First-principles data

At the optB86b-vdW level, Ir₃Cr [Pm-3m] (+3% axial strain in the [111] direction) shows a D(E) averaged from about 0.2 eV below to about 0.2 eV above EF of 0.764 states/eV per atom, an average Fermi velocity of 5.354 10⁵ m/s, an electron spin polarization in an energy window around EF of 41.62 %, a maximum atom-resolved spin moment of 1.727 μB, a strain energy of 23.09 meV per atom and a uniaxial stress σ (positive in tension) of 17.48 GPa.
At the LDA level, TaB4 [P63/mmc] shows a D(E) averaged from about 0.2 eV below to about 0.2 eV above EF of 0.260 states/eV per atom.
According to MGGAC, AgFrF₅ [C2/m] (-1% isotropic strain within the (010) plane) has a D(E) averaged from about 0.2 eV below to about 0.2 eV above EF of 0.078 states/eV per atom.
According to BEEF-vdW, MoLi₃Se₃F₃ [R3] has a D(E) averaged from about 0.2 eV below to about 0.2 eV above EF of 0.060 states/eV per atom.
According to PBEsol, LiCaRuGa3 [R3m] (-0.75% biaxial strain in the (0001) plane) has a D(E) averaged from about 0.2 eV below to about 0.2 eV above EF of 0.608 states/eV per atom, a strain energy of 0.879 meV per atom and a mean in-plane normal stress in the tension-positive convention of -1.128 GPa.
According to MVS, Ru2Al3 [P-3m1] has a D(E) averaged from about 0.2 eV below to about 0.2 eV above EF of 0.354 states/eV per atom.
At the WC level, Sc₂SbSe [P4/mmm] shows a D(E) averaged from about 0.2 eV below to about 0.2 eV above EF of 0.482 states/eV per atom and an average Fermi velocity of 5.263 10⁵ m/s.
According to MS-PBEl, Ti6O [Cmmm] has a D(E) averaged from about 0.2 eV below to about 0.2 eV above EF of 0.730 states/eV per atom.
At the r2SCAN level, ZnNa₂O₂ [R-3m] (at the lattice parameters of Na₂NiO₂) shows a D(E) averaged from about 0.2 eV below to about 0.2 eV above EF of 0.602 states/eV per atom.
According to HSE06, OsPt2 [P-3m1] has a D(E) averaged from about 0.2 eV below to about 0.2 eV above EF of 0.832 states/eV per atom and an average Fermi velocity of 5.645 10⁵ m/s.
According to MS-PBEl, ZnAg₂Sc₃ [P4/mmm] has a D(E) averaged from about 0.2 eV below to about 0.2 eV above EF of 0.708 states/eV per atom.
At the PBEsol level, ZrSc₂N₃ [Immm] (-1.5% axial strain in the [010] direction) shows a D(E) averaged from about 0.2 eV below to about 0.2 eV above EF of 0.183 states/eV per atom, a strain energy of 3.901 meV per atom and a uniaxial stress σ (positive in tension) of -7.546 GPa.
According to optB86b-vdW, Ni₂BaSi₂ [C2/m] has a D(E) averaged from about 0.2 eV below to about 0.2 eV above EF of 0.382 states/eV per atom.
According to r2SCAN+D3(BJ), InPt₅ [P-62m] has a D(E) averaged from about 0.2 eV below to about 0.2 eV above EF of 1.007 states/eV per atom.
According to optB88-vdW, Zr₂B [R3m] has a D(E) averaged from about 0.2 eV below to about 0.2 eV above EF of 0.826 states/eV per atom.
According to r2SCAN, Ni₃CaB [P4mm] has a D(E) averaged from about 0.2 eV below to about 0.2 eV above EF of 0.491 states/eV per atom.